Formula	Symmetry	System	Theory	Mean density of states in a window of roughly ±0.4 eV centred on EF [states/eV per atom]
N₆NbTa₂V₃	P6̄	neutral vanadium-on-tantalum antisite defect (site 2 of 2), 36-atom cell	mBEEF	0.272